Calculated properties

PBEsol ΔSCF on r2SCAN+rVV10 geometries gives a C atom (in C9H10O3Ru; bonded to O, and to 3 Ru of the surface) of reacted tricarbonyl(2,3-dimethylbutadiene)ruthenium (split into C8H10O2Ru (on Ru) and CO (on Ru)) on bare Ru(0001) surface (coverage 0.99 per nm²) (remark: not checked against measurements; other products may be lower) a C 1s CLS with the bare-surface work function added, vs. gaseous Ru(dmbd)(CO)3 (C site bonded to O and Ru) of -2.83 eV.

PBEsol ΔSCF on r2SCAN+rVV10 geometries gives a C atom (in C8H24N4Zr; bonded to 3 H and N; one of 8 alike) of reacted Zr(NMe2)4 (split into C6H18ClN3Zr (with Cl from the slab, with no bond to the surface) and C2H6N (on Si)) on Si(100)-(2×1), with one Cl on each dimer atom (coverage 0.85 per nm²) (remark: not checked against measurements; other products may be lower) a binding-energy shift of the C 1s photoelectron peak relative to the C site bonded to 3 H and N in the gas-phase TDMAZ precursor of 0.18 eV.

PBEsol ΔSCF on HSE06 geometries predicts that a C atom (bonded to 1 H at 1.12 Å and 3 Si at 1.91 to 1.96 Å; bonded to the added H; 0.5 Å into the 4H-SiC from the interface at the C face (000-1) of 4H-SiC) at interstitial H (charge +1; at the interface at the C face (000-1) of 4H-SiC) in a stack of SiO2 on the polar faces of 4H-SiC (remark: atoms' shifts narrowly missed their lab check; one small model of the interface) has a ΔBE(C 1s) vs. the interior average of defect-free 4H-SiC of 1.91 eV, a C 1s ΔBE (initial-state part, ref. mean BE inside 4H-SiC without the defect) of 1.76 eV and a final-state contribution to the C 1s core-level shift relative to the mean line inside defect-free 4H-SiC of 0.15 eV.

RPBE ΔSCF on r2SCAN+rVV10 geometries predicts that a C atom (bonded to 2 H and 2 C) of intact adsorbed CpH on clean (110)-oriented NiAl surface (coverage 1.08 per nm²) (remark: not checked against measurements) has a core-level C 1s binding-energy shift (relative to C bonded to 2 H and 2 C in gaseous CpH, after adding the adsorbate-free surface's work function) of -1.40 eV.